Calculated properties

Crystal & Case & Method & Remark & ¹¹⁵In NMR quadrupolar coupling parameter C_Q [MHz] & Electric-field-gradient (EFG) asymmetry η \\
\hline
amorphous In-Ga-Zn-O (In:Ga:Zn = 3:1:2) & In atom (bonded to 6 O; 3.86 Å from the defect) at an O vacancy holding one H (charge +1; as H on metal; the missing O was bonded to 3 In; nearest metals In at 2.0 Å, In at 2.0 Å, In at 2.2 Å, Ga at 3.5 Å and Zn at 3.7 Å) & r²SCAN & such values missed their lab check, which had only other elements; a learned potential made the glass; the sign means little, as η is near 1 & -168 & 1 \\